DFT results

cubic boron arsenide (space group F-43m, No. 216), V_B-La_B complex, in the most stable geometry along its diffusion pathway by PBEsol (remark: not checked against measurements) -> minimum principal component of the elastic dipole tensor, charge state -3, Fermi level at the valence band maximum (positive for expansion) 6.5 eV, middle eigenvalue of the elastic dipole tensor, charge state -3, EF at the valence band maximum (positive for lattice expansion) 30.0 eV, most positive principal value of the elastic dipole tensor for charge state -3, Fermi level pinned at the VBM (positive for an expansive defect) 30.3 eV
zincblende indium phosphide, Ta_i, in the most stable geometry along its diffusion pathway by HSE06 (remark: the same calculation in r2SCAN missed its lab check) -> minimum principal component of the elastic dipole tensor, charge state +4, Fermi level at the valence band maximum (positive for expansion) 14.6 eV, middle eigenvalue of the elastic dipole tensor, charge state +4, EF at the valence band maximum (positive for lattice expansion) 15.0 eV, most positive principal value of the elastic dipole tensor for charge state +4, Fermi level pinned at the VBM (positive for an expansive defect) 16.6 eV
β-gallium(III) oxide (space group C2/m, No. 12), Cl_O-Be_Ga complex, lowest-energy configuration for each charge state by r2SCAN (remark: the supercell may bias an open shell's anisotropy; not checked against measurements) -> minimum principal component of the elastic dipole tensor, charge state +1, Fermi level at the valence band maximum (positive for expansion) 1.1 eV, middle eigenvalue of the elastic dipole tensor, charge state +1, EF at the valence band maximum (positive for lattice expansion) 1.8 eV, most positive principal value of the elastic dipole tensor for charge state +1, Fermi level pinned at the VBM (positive for an expansive defect) 7.1 eV
alpha-aluminum oxide (space group R-3c, No. 167), Zr_Al-F_O complex, lowest-energy configuration for each charge state by DD-r2SCAN (remark: the supercell may bias an open shell's anisotropy; not checked against measurements) -> minimum principal component of the elastic dipole tensor, charge state +1, Fermi level at the valence band maximum (positive for expansion) 18.0 eV, middle eigenvalue of the elastic dipole tensor, charge state +1, EF at the valence band maximum (positive for lattice expansion) 20.0 eV, most positive principal value of the elastic dipole tensor for charge state +1, Fermi level pinned at the VBM (positive for an expansive defect) 29.8 eV
c-indium(III) oxide, Zn_In-Mo_In complex, lowest-energy configuration for each charge state by HSE06 (remark: the supercell may bias an open shell's anisotropy; not checked against measurements) -> minimum principal component of the elastic dipole tensor, charge state +1, Fermi level at the valence band maximum (positive for expansion) -7.7 eV, middle eigenvalue of the elastic dipole tensor, charge state +1, EF at the valence band maximum (positive for lattice expansion) -5.9 eV, most positive principal value of the elastic dipole tensor for charge state +1, Fermi level pinned at the VBM (positive for an expansive defect) -4.8 eV
m-zirconium dioxide, Mn_i, in the most stable geometry along its diffusion pathway by r2SCAN (remark: a rival form or path lies close; the supercell may bias an open shell's anisotropy; not checked against measurements) -> minimum principal component of the elastic dipole tensor, charge state +2, Fermi level at the valence band maximum (positive for expansion) 3.2 eV, middle eigenvalue of the elastic dipole tensor, charge state +2, EF at the valence band maximum (positive for lattice expansion) 8.7 eV, most positive principal value of the elastic dipole tensor for charge state +2, Fermi level pinned at the VBM (positive for an expansive defect) 13.8 eV
monoclinic HfO2 (space group P21/c), Al on Hf's site next to Si on Hf's site, in its lowest form at each charge by HSE06 (remark: not checked against measurements) -> minimum principal component of the elastic dipole tensor, charge state -1, Fermi level at the valence band maximum (positive for expansion) -19.9 eV, middle eigenvalue of the elastic dipole tensor, charge state -1, EF at the valence band maximum (positive for lattice expansion) -7.5 eV, most positive principal value of the elastic dipole tensor for charge state -1, Fermi level pinned at the VBM (positive for an expansive defect) 3.5 eV
w-aluminum nitride, Ge_Al-Ge_Al complex, lowest-energy configuration for each charge state by HSE06 (remark: the pair may not be bound; not checked against measurements) -> minimum principal component of the elastic dipole tensor, charge state +2, Fermi level at the valence band maximum (positive for expansion) -5.2 eV, middle eigenvalue of the elastic dipole tensor, charge state +2, EF at the valence band maximum (positive for lattice expansion) -5.2 eV, most positive principal value of the elastic dipole tensor for charge state +2, Fermi level pinned at the VBM (positive for an expansive defect) 14.6 eV